Computed values

When LiMgCl₂Br in P2₁/m is calculated with rVV10, the transverse elastic wave velocity in the polycrystal is 2.073 km/s and the θ_D^el is 244.2 K.
We ran HSE on Al substituting for In in AgInTe2 in I-42d (10% Al) and found that its a-axis lattice constant is 6.517 Å, its lattice parameter c is 12.75 Å, its average of the 4 shortest interatomic distances from the doping site is 2.644 Å and its ΔV_atom/V_atom is -1.026 %.
We ran HSE on Ag₃Br₂Cl₂ in P-1 (remark: doubtful: it includes the strain energy of another functional's geometry) and found that its formation enthalpy is -0.45 eV atom⁻¹.
We ran r²SCAN on Ge substituting for P (next to 4 Al) in In3Al3P2As4 in P3m1 (1 in 6) and found that its a-axis lattice constant is 4.121 Å, its lattice parameter c is 20.30 Å, its average of the 4 shortest interatomic distances from the doping site is 2.493 Å and its ΔV_atom/V_atom is 0.731 %.
We ran HSE on WMoRu₃Co₃ in P-6m2 and found that its mean density of states in a window of roughly ±0.4 eV centred on E_F is 0.451 states/eV per atom.
When FeNi₂ in P-3m1 is calculated with r2SCAN+rVV10, the mean density of states in a window of roughly ±0.4 eV centred on E_F is 0.842 states/eV per atom, the spin polarisation of the electronic states near the Fermi level is -67.06 % and the highest spin magnetic moment among all atomic sites is 2.915 μB.
We ran r²SCAN on the (100) surface of SrIrCoB2 in I-4m2 (5.6 Å film) and found that its mean density of states in a window of roughly ±0.2 eV centred on E_F is 0.538 states/eV per atom.
When Ga₆Te₅Se in Cm is calculated with rVV10, the minimum optical phonon frequency ω_min at the Γ point (imaginary modes negative) is 39.74 1/cm.